DFT results

Within r2SCAN+rVV10, a surface Ti atom (bonded to 8 Si, and to Cl of the adsorbate; 0.1 Å above the adsorbate-free surface's top heavy atom; one of 2 alike) beside reacted SOCl2 (split into S (on Si and Ti), O (on Si and Ti) and 2 × Cl (on Ti)) on clean C54-TiSi₂(001) slab (adsorbed at a surface density of 0.64 × 10¹⁴ per cm²) (remark: the thin slab distorts; the surface is metastable, as it has a lower form; other products may be lower) is found to have a distance from Ti to its nearest bonded Si neighbour of 2.61 Å, a largest bonded Ti–Si distance of 3.00 Å and a length of the Ti-Cl bond to the adsorbed species of 2.26 Å.